First-principles data

We ran rMS-RPBEl on an arsenic substitutional on silicon (site 2 of 2) in dipalladium silicide (P31m, no. 157) (site fraction 1/9) and found that its electronic density of states near the Fermi level (within about 0.4 eV) is 0.193 states/eV per atom.
When a sulfur substitutional on selenium (4-fold site) in triiron tetraselenide (R-3, no. 148) (site fraction 1/16) is calculated with N12 (remark: doubtful: the average over energy may be far from the value at the Fermi level itself, and can even change the other way), the electronic density of states near the Fermi level (within about 0.4 eV) is 0.714 states/eV per atom and the spin polarization near the Fermi level is -1.92 %.
We ran DFT-r2SCAN on CsRbCd8P4Bi2 (C2/m, no. 12) and found that its electronic density of states near the Fermi level (within about 0.4 eV) is 0.105 states/eV per atom.
When Ca2Ag4Al5 intermetallic (Fmmm, no. 69) is calculated with DFT-HSE06, the electronic density of states near the Fermi level (within about 0.4 eV) is 0.267 states/eV per atom.
When niobium disulphide (Cmcm, no. 63) is calculated with EV93, the electronic density of states near the Fermi level (within about 0.4 eV) is 0.705 states/eV per atom.
When NbRhCo2 intermetallic (P4/mmm, no. 123) is calculated with r²SCAN+SOC, the electronic density of states near the Fermi level (within about 0.4 eV) is 0.782 states/eV per atom.
We ran DFT-HSE06 on a neutral Ge-on-Se antisite in La5GeSe4 (I4/m) (30-atom cell) and found that its electronic density of states near the Fermi level (within about 0.4 eV) is 0.339 states/eV per atom.
We ran MVS on a neutral yttrium vacancy defect (next to 2 P, 1 S and 3 Se) in Y8P3Se4S (R-3m, no. 166) (32 atoms/cell) and found that its electronic density of states near the Fermi level (within about 0.4 eV) is 0.303 states/eV per atom.
When neutral hydrogen in an interstitial position in ruthenium nickel boride Ru2NiB2 (P4/mbm, no. 127) (40 atoms/cell) is calculated with rev-vdW-DF2, the electronic density of states near the Fermi level (within about 0.4 eV) is 0.638 states/eV per atom.
When a neutral H interstitial in LaTa4O12 (Im-3m) (34-atom cell) is calculated with DFT-r2SCAN, the electronic density of states near the Fermi level (within about 0.4 eV) is 0.369 states/eV per atom.
When an oxygen substitutional on carbon (next to 1 Al) in yttrium aluminum carbide Y3AlC3 (Pmma, no. 51) (site fraction 1/12) is calculated with OFR2, the electronic density of states near the Fermi level (within about 0.4 eV) is 0.315 states/eV per atom.
We ran TM on a molybdenum substitutional on hafnium in dihafnium sulfide (P-3m1, no. 164) (site fraction 1/18) and found that its electronic density of states near the Fermi level (within about 0.4 eV) is 0.425 states/eV per atom.
When a neutral Co vacancy (site 2 of 2) in BaCoO3 (R-3m) (30-atom cell) is calculated with DFT-r2SCAN, the electronic density of states near the Fermi level (within about 0.4 eV) is 0.403 states/eV per atom, the spin polarization near the Fermi level is -97.95 %, the net magnetic moment of the simulation cell (spin only) is 9 μ_B and the maximum spin magnetic moment on a single atom is 1.463 μ_B.
We ran DFT-HSE06 on a neutral selenium vacancy defect (site 2 of 4) in Pt5SSe4Te5 (P3m1, no. 156) (45 atoms/cell) and found that its electronic density of states near the Fermi level (within about 0.4 eV) is 0.236 states/eV per atom.
We ran DFT-r2SCAN on a neutral scandium vacancy defect (next to 1 Ni, 6 Sc and 7 Zn) in Sc6NiZn5 intermetallic (Cmmm, no. 65) (36 atoms/cell) and found that its electronic density of states near the Fermi level (within about 0.4 eV) is 0.689 states/eV per atom.
We ran DFT-HSE06 on the strontium copper oxide Sr2Cu3O5 (Cmmm, no. 65) and found that its electronic density of states near the Fermi level (within about 0.4 eV) is 0.154 states/eV per atom.
When a lead substitutional on aluminum (site 2 of 4) in TiWPt2Al4 intermetallic (Pmm2, no. 25) (site fraction 1/16) is calculated with DFT-r2SCAN, the electronic density of states near the Fermi level (within about 0.4 eV) is 0.505 states/eV per atom.
When a hafnium substitutional on gold in purple gold (AuAl2) (Hf doping level: 25%) is calculated with DFT-HSE06 (remark: doubtful: the k-mesh, or the interpolation on it, may be too coarse), the electronic density of states near the Fermi level (within about 0.4 eV) is 0.338 states/eV per atom.
When C15 LaRh2 (Fd-3m) is calculated with DFT (LDA) (remark: doubtful: the average over energy may be far from the value at the Fermi level itself, and can even change the other way), the electronic density of states near the Fermi level (within about 0.4 eV) is 0.764 states/eV per atom.
We ran vdW-DF3-opt1 on a lead substitutional on antimony in zirconium rhodium antimonide Zr6RhSb2 (P31m, no. 157) (site fraction 1/6) and found that its electronic density of states near the Fermi level (within about 0.4 eV) is 0.909 states/eV per atom.
We ran DFT-r2SCAN on a zinc substitutional on gold (site 1 of 3) in Mg4YAu5 intermetallic (P4/mmm, no. 123) (site fraction 1/20) and found that its electronic density of states near the Fermi level (within about 0.4 eV) is 0.345 states/eV per atom.
We ran DFT-r2SCAN on neutral gold on the nickel site (site 1 of 2) in Ni2AuCu intermetallic (I-4m2, no. 119) (32 atoms/cell) and found that its electronic density of states near the Fermi level (within about 0.4 eV) is 0.824 states/eV per atom, its spin polarization near the Fermi level is -59.82 %, its net magnetic moment of the simulation cell (spin only) is 8.61 μ_B and its maximum spin magnetic moment on a single atom is 0.728 μ_B.
When a cadmium substitutional on silver in PtAg2Cu3 intermetallic (Pmmm, no. 47) (site fraction 1/12) is calculated with DFT-r2SCAN, the electronic density of states near the Fermi level (within about 0.4 eV) is 0.312 states/eV per atom.
We ran HSE03 on PdBa4SeI2 (P2/m, no. 10) and found that its electronic density of states near the Fermi level (within about 0.4 eV) is 0.643 states/eV per atom.
When Sr substituting for Ca (18-fold site) in CaPt3PdB (P6/mmm) (25% Sr) is calculated with HISS, the electronic density of states near the Fermi level (within about 0.4 eV) is 0.323 states/eV per atom.
We ran DFT (LDA) on neutral boron in an interstitial position in niobium chromium selenide NbCr2Se6 (C2/m, no. 12) (27 atoms/cell) and found that its electronic density of states near the Fermi level (within about 0.4 eV) is 0.469 states/eV per atom, its spin polarization near the Fermi level is 42.56 %, its net magnetic moment of the simulation cell (spin only) is 15.92 μ_B and its maximum spin magnetic moment on a single atom is 2.942 μ_B.
We ran BLYP on CoAl6 intermetallic (P-1, no. 2) and found that its electronic density of states near the Fermi level (within about 0.4 eV) is 0.411 states/eV per atom.
When a neutral gallium vacancy defect (5-fold site) in SrAu2Ga2 intermetallic (P4/nmm, no. 129) (30 atoms/cell) is calculated with r²SCAN+SOC, the electronic density of states near the Fermi level (within about 0.4 eV) is 0.420 states/eV per atom.
When Sn substituting for Cu in Pt7Cu (Fm-3m) (1 in 4) is calculated with OFR2 (remark: doubtful), the electronic density of states near the Fermi level (within about 0.4 eV) is 1.101 states/eV per atom.
We ran HLE17 on ordered Ta0.5Nb0.5N (P3m1, no. 156) and found that its electronic density of states near the Fermi level (within about 0.4 eV) is 0.215 states/eV per atom.
When a bismuth substitutional on tantalum in tantalum niobium molybdenum phosphide Ta2Nb2MoP5 (P-6m2, no. 187) (site fraction 1/6) is calculated with DFT-r2SCAN, the electronic density of states near the Fermi level (within about 0.4 eV) is 0.346 states/eV per atom.
We ran HISS+SOC on La2Ir2Al3 (C2/m) and found that its electronic density of states near the Fermi level (within about 0.4 eV) is 0.421 states/eV per atom.